Simulation summary

rhombohedral ordered In₀.₅Al₀.₅As₀.₅Sb₀.₅ in R3m; LDA; lowest zone-center optical phonon frequency (negative if imaginary): 46.50 cm^-1
Mn2PtNi9 in P4/mmm; PET-OMat-S (machine-learned potential); bulk modulus B: 183 GPa